Simulation summary

Formula & Space group & Functional & Result \\
\hline
orthorhombic Ge$_{2}$CO$_{6}$ & C222 & PBE & mean atomic volume 13 Å³ per atom \\
tetragonal SnFCl & P4/nmm & HSE06 & theoretical band gap 3.3 eV \\